Computed values

crystal, symmetry, theory, ρ [g/cm³], formation energy with respect to competing phases [meV per atom], atomization energy per atom [eV atom⁻¹]
K3Sb4O10(BO3), P-1, r2SCAN, 4.54, -11, 4.51